First-principles data

compound; method; remark; segregation energy from the same defect in bulk TaN (negative if bound) [eV]
diffusion of the pair of substitutional F and a vacancy on N sites along the (10-12) twin boundary in WC-type TaN; r2SCAN; not checked against measurements; -5.20